At the r2SCAN+rVV10 level, HgCd2F6 (P-3m1) shows a splitting between the top two valence bands at the VBM of 0.00 eV, a minimum energy separation to the next conduction band for states near the CBM of 2.48 eV, a minimum energy spacing between the highest and second-highest valence bands near the band edge of 0.00 eV, an energy of the lowest opposite-spin conduction state above the conduction band minimum of 0.00 eV and a splitting between the spin-up and spin-down valence band maxima of 0.00 eV.